Simulation summary

Calculations on Al(CH₃)₂ adsorbed on the Al-terminated RuAl(100) surface precovered with 14.9 Al atoms/nm² (periodic surface cell of 1.07 square nanometres) with rev-vdW-DF2 (remark: this method missed its lab check on clean surfaces; the layer is metastable) yield a reaction energy of formation from solid aluminum, gaseous CH₄ and gaseous H₂ of 0.61 eV and a ΔE_ads relative to the clean surface (positive = weaker adsorption) of -0.24 eV.

With DFT (PBEsol), we obtain for an isolated Ag adatom on Al(111) under 1.5% biaxial compressive strain (remark: the same calculation in r2SCAN+rVV10 missed its lab check on metal adatoms) an Eb of the adatom relative to the free atom (negative = bound) of -2.482 eV.

Calculations on rutile TiO2 with 2 In for Ti and 1 W for Ti in 16 formula units (lowest arrangement found, stress-free, space group P1, the ideal rutile cell's axes a ≤ b, single domain at 0 K and fixed strain) with DFT (PBEsol) (remark: the same calculation in r2SCAN+rVV10 missed its lab check; the rutile cell can't hold a distortion that may lower it; the cell is polar, so this may be a frozen ferroelectric's response; undoped rutile TiO2 comes out much too soft) yield a dielectric constant along c between fields of ±1 MV/cm of 223, a field-induced polarization at 1 MV/cm along c (stiffer field polarity) of 17.39 μC cm⁻², a volumetric energy density stored at a c-axis bias of 1 MV/cm of the stiffer polarity of 7.95 J/cm³, an induced polarization at 1 MV/cm in the softer direction along the c axis of 21.99 μC cm⁻² and a Wst at 1 MV/cm (field along the softer of ±c) of 10.73 J/cm³.

With r2SCAN meta-GGA, we obtain for an O atom (bonded to 2 Ga and 1 Zn; to 2 Ga and 2 Zn without the defect; 3.31 Å from the defect) at interstitial H (charge +1; as a hydroxyl; nearest metals Zn at 2.4 Å, In at 2.6 Å, Zn at 2.8 Å, Ga at 3.2 Å and Ga at 3.4 Å) in amorphous 3:2:1 indium-gallium-zinc oxide (remark: such values missed their lab check; a learned potential made the glass) a ¹⁷O NMR quadrupolar coupling parameter C_Q of -4.75 MHz and an EFG asymmetry parameter η of 0.81.

Calculations on a C atom (in C5HF6O2; bonded to H and 2 C) of reacted hexafluoroacetylacetone (enol) (split into C5HF6O2 (on Hf) and H (on O)) on F-terminated monoclinic HfO₂(001) (7.6 bridging F/nm²) (coverage 0.95 × 10¹⁴ cm⁻²) with r²SCAN on r²SCAN+rVV10 geometries (remark: one of several forms of this termination; the surface is metastable, as it has a lower form; other products may be lower) yield a net Bader charge of the carbon atom in the ground state of 0.12 e, a q_Bader(C) with the core hole (hole charge included) of -1.21 e and a Bader electron gain ΔN of the adsorbate in response to core ionization (overestimates the transferred charge) of 0.15.

Calculations on the aqueous conversion of [V(C2H5NO2)(OH)(H2O)4]²⁺ (octahedral, triplet, ligand bound by 1 carboxyl O, protonated at amine N) to [V(C2H4NO2)(H2O)4]²⁺ (octahedral, triplet, ligand bound by 1 amine N and 1 carboxyl O) (balanced by liquid water; ligand, in any protonation state: glycinate) with LC-ωPBE-D3(BJ)/SMD//B3LYP-D4 with no outer waters (remark: not checked against measurements) yield a ΔG⦵ at 25 °C of 7.3 kJ/mol.

With rev-vdW-DF2, we obtain for Al(CH₃)₂ on EtCp-precovered (3.0 nm⁻²) Al/Ni-terminated NiAl(110) (periodic surface cell of 1.64 square nanometres) a minimum adsorbate–surface Al–Ni distance of 2.46 Å, a shortest bond from adsorbate Al to surface Al of 2.87 Å, a longest aluminum-carbon bond length in the adsorbate of 2.01 Å and a longest carbon-hydrogen bond length in the adsorbate of 1.11 Å.

Calculations on substitutional K on the Ga site (K_Ga) in gallium nitride (charge +1, spin 3/2, about Cs symmetry, nucleus: N with 4 Ga at 1.94 to 1.95 Å, 2.87 Å from the atom with the most spin, mean of 3 alike) with HSE06 hybrid DFT (remark: a state with opposed spins is lower; the ground state is unsure) yield a p-orbital spin population in the atom's PAW sphere of 0.035 electrons.

With PBEsol ΔSCF on r²SCAN+rVV10 geometries, we obtain for a surface Al atom (bonded to F and 3 N; 1.8 Å below the adsorbate-free surface's top heavy atom; Al-F 1.66 Å, Al-N 1.87 to 1.90 Å; one of 2 alike) beside intact adsorbed AlCl3 on F/AlN(0001) at θ = 0.75 F per surface Al (coverage 1.00 × 10¹⁴ cm⁻²) (remark: its lab check passed, but had no case like this; the slab has an unscreened polarization field; partly dissociated, with a bond stretched by over 18%; the slab's own field lowers the top's lines by roughly 0.55 eV against the substrate's; at best metastable, as a reacted form is lower; a bond of the surface opens) an Al 2p3/2 binding energy shift relative to the substrate peak of -0.48 eV.

With harmonic transition-state theory on r²SCAN+rVV10//rev-vdW-DF2, we obtain for the reaction NiCl₂* → NiCl* + Cl* on Ni-terminated δ-Ni₂Si(100) (axes b < a < c) precovered with 3.8 N(CH₃)₂ per nm² (periodic surface cell of 1.05 square nanometres) (remark: the same calculation in rev-vdW-DF2 missed its lab check on clean surfaces' barriers; the layer rearranges into a higher form than its reference, and a lower one may exist; may include the slab's own magnetism; the surface itself rearranges) a log10 of the reverse rate coefficient in s⁻¹ per surface site at 300 °C, for unit coverages of the reacting species of 5.6.

Calculations on an O atom (bonded to 1 Ga and 2 Zn; 2.47 Å from the defect) at an O vacancy holding one H (charge -1; as H on metal; the missing O was bonded to 1 Ga and 3 Zn; nearest metals Zn at 1.7 Å, Ga at 1.9 Å, Zn at 1.9 Å, Zn at 2.0 Å and Zn at 3.5 Å) in Ga-Zn-O in the amorphous phase (Ga:Zn at. ratio 1:2) with r2SCAN meta-GGA (remark: such values missed their lab check; a learned potential made the glass; it may ionize in a larger cell; metals trap two of the electrons, and in HSE06 such forms are almost never as stable as charge +1) yield a ¹⁷O NMR quadrupolar coupling parameter C_Q of 4.56 MHz and an EFG asymmetry parameter η of 0.73.

With HSE06 ΔSCF on r²SCAN geometries, we obtain for Ga on Al's site next to Si on Al's site in α-Al2O3 (R-3c) (charge -1, atom: Si with 6 O at 1.79 to 1.86 Å, part of the defect) (remark: such values missed their lab check; the frozen core may make Si's shifts 10 to 20% too large) a Si 2p XPS chemical shift vs. Si on the Al site (q = +1) of -1.08 eV.

With RPBE//rev-vdW-DF2, we obtain for the reaction Ni(dmap)2* → Ni(dmap)* + dmap* on Ni/Si-terminated NiSi(111) precovered with 13.0 Si per nm² (1.54 nm² cell, dmap: 1-dimethylamino-2-propoxide) (remark: the search may have missed a lower arrangement of the layer; the clean surface was searched harder than the layer; it binds differently on the clean surface; the clean surface's cell may differ in width) a difference in gas-referenced transition-state energy between the covered and clean surfaces (covered − clean) of 2.66 eV.

With r2SCAN meta-GGA, we obtain for interstitial O near the interface of Hf0.5Zr0.5O2/SiO2 on Si(001) (1.5 Å into the amorphous SiO2 from interface 2, the first interface of SiO2 with Hf0.5Zr0.5O2, bonded to 1 O + 1 Si at charge 0, bonded to 2 Si at charge -2, Fermi level at the VBM of Si, against O2 molecules) (remark: one site in one model; not converged with the cell's size; not checked against measurements) a formation energy, charge state -2 of -0.87 eV.

Calculations on an O vacancy with added H and F near the interface of amorphous Al₂O₃ on amorphous SiO₂ (1.2 Å into the a-Al₂O₃ from interface 1) with HSE06 hybrid DFT (remark: one site in one model; includes a wider rearrangement of the stack; this method missed its lab check) yield a (+2/0) charge transition level above the VBM of amorphous Al₂O₃ of 2.59 eV.

With HSE06 on r²SCAN geometries, we obtain for a Zn atom (bonded to 4 O; 3.74 Å from the defect) at interstitial H (charge +1; as a hydroxyl; nearest metals Ga at 2.4 Å, Ga at 2.5 Å, Zn at 2.8 Å, In at 3.4 Å and Zn at 3.5 Å) in amorphous 1:3:6 indium-gallium-zinc oxide (remark: such values missed their lab check; a learned potential made the glass) a C_Q (e²qQ/h) of ⁶⁷Zn of -19.8 MHz.

With r²SCAN+rVV10, we obtain for the band of the bend of CH bonded to two C and Ru (mixed with the C-C stretch of CH bonded to two C and Ru; the 3rd highest in wavenumber of 6 such; 2 modes per cell) at the reacting site after the step RuCp2 → Ru(C5H5)* + C5H5* on bare Cu(111) (0.9 nm² cell) (remark: not checked against measurements; the product may have lower forms) an infrared intensity per cell for polarization perpendicular to the surface of 0.2 km/mol.

Calculations on the reaction Rh(acac)3* → Rh(CH3C(O)CHC(CH2)O)(acac)2* + H* on Rh(211) precovered with 11.2 B per nm² (1.78 nm² cell, acac: acetylacetonate) with harmonic transition-state theory on optB88-vdW//rev-vdW-DF2 (remark: the same calculation in rev-vdW-DF2 missed its lab check on clean surfaces' barriers; the surface itself rearranges; may be too fast, as any rise to the separated fragments isn't counted) yield a log10(kf/s⁻¹) at 200 °C of 5.1, a log10(kf/s⁻¹) at 300 °C of 6.4 and a log10(kf/s⁻¹) at 400 °C of 7.3.

Calculations on the reaction Ti(N(CH3)2)2Cl2* → Ti(CH3NCH2)(N(CH3)2)Cl2* + H* on Si-terminated C54-TiSi2(111) precovered with 7.3 CH3 per nm² (periodic surface cell of 1.36 square nanometres) with RPBE//rev-vdW-DF2 (remark: the layer has a lower arrangement that the search missed; the surface itself rearranges; counts from the reactant's rearranged layer; may include a further rebuilding of the surface; it binds differently on the clean surface) yield a difference in gas-referenced transition-state energy between the covered and clean surfaces (covered − clean) of 0.99 eV.

Calculations on substitutional W on the In site adjacent to a missing In atom (W_In–v_In) in IGZO (No. 10) (Ga and Zn ordered in rows, charge -1, spin 1/2, on the In site with 6 O at a mean 2.19 Å and the In site with 6 O at a mean 2.19 Å, about C1 symmetry, nucleus: In with 6 O at 2.15 to 2.25 Å, 3.35 Å from the atom with the most spin) with PBEsol on HSE06 geometries (remark: sensitive to the k-mesh; the isotropic part lacks core polarization) yield a Fermi contact hyperfine parameter a of ¹¹⁵In of 773 MHz and a ¹¹⁵In anisotropic HF coupling A_aniso (A∥ = A_iso + 2A_aniso) of 4.77 MHz.

With r2SCAN meta-GGA, we obtain for vacancy-mediated migration of Fe in AlTiN₂ (No. 141) (atomically ordered alloy, impurity substituting for nitrogen and paired with a vacant nitrogen site) a net atomic charge of Fe from Bader analysis, lowest-energy state of -2.11 e, a magnetic moment of Fe in the lowest-energy state of 0 Bohr magnetons, a relaxation volume Ω_rel of the lowest-energy state of 9.5 Å3, a shortest Fe-Ti distance in the lowest-energy state of 2.06 Å, a shortest Fe-Al distance in the lowest-energy state of 2.13 Å and a shortest Fe-N distance in the lowest-energy state of 2.60 Å.

With DD-PBE0 on HSE06 geometries, we obtain for substitutional Nb on the Sn site adjacent to substitutional Zn on the Sn site (Nb_Sn–Zn_Sn) in rutile tin dioxide (charge +1, spin 1, about C1 symmetry, nucleus: Sn with 6 O at 2.01 to 2.17 Å, 2.17 Å from the atom with the most spin, mean of 2 alike) a N↑ − N↓ in the atom's Voronoi cell of -0.006 electrons.

With HSE06 hybrid DFT, we obtain for interstitial O near the interface of GeO2 on Ge(001) (3.8 Å into the Ge from interface 1, bonded to 2 Ge at charge 0) (remark: one site in one model) a net spin magnetic moment in charge state 0 of 0.00 Bohr magnetons, a d(O–Ge), shortest bond of the O atom, q = 0 of 1.768 Å and an IAO charge of the O atom, charge state 0 of -0.83 e.

With HSE06 on r²SCAN geometries, we obtain for bulk AlAs (F-43m) in which 3.12% of the arsenic sites are occupied by sulfur (impurity density 6.8×10²⁰ cm⁻³) (regularly spaced neutral dopants, constrained to the pristine r2SCAN cell, no SO coupling) (remark: this method missed its lab check) an electron optical mass (pristine host, rigid-band model, same carrier concentration) of 0.398 m0 and an unscreened plasma energy Ep for an equal density of conduction electrons in the frozen band structure of the undoped crystal of 1.54 eV.